{"formula": "Zr₂MoAu(110) slab", "sg": "P4/mmm, No. 123", "case": "slab thickness = 9.6 Å", "xc": "r2SCAN+SOC", "electron work function [eV]": 4.16}
{"formula": "MgYPd₄Sn₂", "sg": "R3̄m, No. 166", "xc": "r2SCAN meta-GGA", "electronic density of states near the Fermi level (within about 0.2 eV) [states/eV per atom]": 0.387}
{"formula": "Rh₇Pt₅", "sg": "C2/m, No. 12", "case": "Au-on-Pt substitution (Au_Pt) (next to 3 Pt and 9 Rh), Au doping level: 6.67%", "xc": "r2SCAN meta-GGA", "electronic density of states near the Fermi level (within about 0.4 eV) [states/eV per atom]": 1.508}
{"formula": "rock-salt PbSe", "sg": "Fm-3m", "case": "Te substituting for Pb, 1 in 16", "xc": "HSE06 hybrid DFT", "remark": "doubtful", "total magnetization of the cell [Bohr magnetons]": 0.250, "maximum spin magnetic moment on a single atom [Bohr magnetons]": 0.130}